DFT results

formula, space group, case, theory, remark, result
(110)-oriented monoclinic LaNbO₄ surface, -, 14.6 Å film, TPSS, -, electron affinity 1.11 eV
HfS₂SnTe₂, P2/m, "2D sheet, 2 layers", r2SCAN+D3(BJ), -, cleavage energy 0.31 J/m2
AlAs₃In₄N₂, R3m, -, BEEF-vdW, -, density of states within about 0.2 eV of the Fermi level 0.134 states/eV per atom
Sn7Ge4Si, P3m1, "neutral Si-on-Ge antisite (site 1 of 4), 36-atom cell", DFT-r2SCAN, -, density of states within about 0.4 eV of the Fermi level 0.098 states/eV per atom
CuO₄Sn₃, -, "As atom occupying an O lattice site (AsO) (next to 1 Cu) in a sheet, 6.25% As", DFT-r2SCAN, -, height between the outermost atoms 2.655 Å; mean distance from the doped site to its nearest neighbour 2.284 Å; change in area per atom 2.255 %
Co₃Fe₂, -, "(0001)-oriented film, about 10 Å thick ({111} on the underlying cubic axes)", HISS, not the ground state, net magnetic moment 2.25 μB/atom
IrCu, Pmmn, -, DFT-r2SCAN, -, density of states within about 0.4 eV of the Fermi level 0.830 states/eV per atom
Ni₇Ru, Fm-3m, "Pt atom occupying a Ru lattice site (PtRu), 1 in 4", DFT-PBEsol, -, density of states within about 0.4 eV of the Fermi level 1.618 states/eV per atom; spin polarisation near the Fermi level -35.76 %; net spin moment of the cell 15.1 μB; largest spin moment on one atom 0.801 μB
(010)-oriented AgCl₇Cs₂ surface, I4/mmm, 7.6 Å film, HISS, -, calculated band gap 2.36 eV
(001)-oriented Mo₈Ta₂W surface, C2/m, 20.5 Å film, DFT-r2SCAN, -, mean distance to the nearest neighbour 2.680 Å; distance between the film's outermost nuclei 19.49 Å; shortest distance between two atoms 2.501 Å
CdMgSTe, I2₁2₁2₁, "P atom occupying a S lattice site (PS), 1 in 8", DFT-PBEsol, -, substitution energy 2.55 eV
S₃SeSnTa, P3m1, "N atom occupying a S lattice site (NS) (site 2 of 3), 1 in 12", r2SCAN+D3(BJ)-ATM, doubtful, substitution energy 2.43 eV
tetragonal Ge₂Mo, -, -, r2SCAN-L, -, density of states within about 0.4 eV of the Fermi level 0.231 states/eV per atom
post-perovskite NaZnF3, Cmcm, "neutral F vacancy (site 1 of 2), 30-atom cell", AM05, -, largest spin moment on one atom 0.222 μB
Ga4NP2As, P3m1, "(11-20) surface, 7.4 Å film", r2SCAN+D3(BJ)+SOC, -, electron affinity 3.99 eV
Mg5Zn4Al4, I4/m, "(101) surface, 7.6 Å film", DFT-HSE06, doubtful, density of states within about 0.2 eV of the Fermi level 0.340 states/eV per atom
Bi₃S₂SbTe₄, Pm, -, DFT (LDA), -, calculated widest gap near the Fermi level 0.291 eV; calculated gap between filled and empty levels 0.291 eV
AsP₃S₂Te₄, Cm, -, HSE06+D3(BJ), doubtful, energy of mixing from Te2As2S and Te2P2S in the R-3m structure -7.530 meV/atom
Al₆PtSr, P4/mmm, "neutral vacant Sr site (VSr), 32-atom cell", DFT-r2SCAN, -, density of states within about 0.4 eV of the Fermi level 0.302 states/eV per atom
La₂MgSi₂, P4/mbm, "neutral vacant La site (VLa), 30-atom cell, from the pure elements", DFT-r2SCAN, -, formation energy 4.19 eV
AlY₂Zn, P4/mmm, -, DFT-HSE06, -, density of states within about 0.2 eV of the Fermi level 0.430 states/eV per atom; mean Fermi velocity 4.709 10⁵ m/s
(10-11)-oriented Co₆Sn₆Ti surface, P6/mmm, 8.0 Å film, DFT-PBEsol, doubtful, calculated band gap 0.00 eV
BiCu₂LaO₂Se₂, P4mm, "Sb atom occupying a Bi lattice site (SbBi), 1 in 4", DFT-HSE06, doubtful: it includes the strain energy of another functional's geometry, substitution energy 0.21 eV
LiPdScSn, F-43m, "Tl atom occupying a Sn lattice site (TlSn), 1 in 8", DFT-r2SCAN, -, substitution energy 1.12 eV